DFT results

TM predicts that the Pd2AsSe(001) surface (P21/c) (11.4 Å film) has a calculated band gap Eg of 0.00 eV.

optB88-vdW predicts that V_O⁰ (next to 2 Ru and 1 W) in WRuO4 (Cmmm) (24-atom cell) has a DOS within ~0.4 eV of EF of 0.498 states/eV per atom.

DFT (PBEsol) predicts that Ti_V in Mg2VRh5B2 (P4/mbm) (1 in 4) has a substitution energy E_sub of -1.06 eV.

N12 gives a (10-10)-cut slab of CaPtAl (about 12 Å thick (on the ordered crystal's own axes), with Sr for the outermost Ca) (remark: doubtful) a DOS within ~0.2 eV of EF of 0.541 states/eV per atom.

HSE06+D3(BJ) predicts that Ni5SiSe2 (I4/mmm) (remark: doubtful: it includes the strain energy of another functional's geometry) has a heat of formation of -0.43 eV/atom.

DFT (PBEsol) gives V_Ir⁰ (site 1 of 2) in CrIr2Rh (I-4m2) (32-atom cell) (remark: doubtful) a M_tot per cell of 9.199 Bohr magnetons.

DFT (r2SCAN) predicts that Li2B2S5 (Cmcm) has a calculated widest band gap in the vicinity of the Fermi level of 2.781 eV and a calculated HOMO-LUMO energy gap ΔEHL of 2.781 eV.

mBEEF gives the RuIr2Co2(10-10) surface (P-3m1) (9.2 Å film) a magnetization M of 0.79 μB per atom.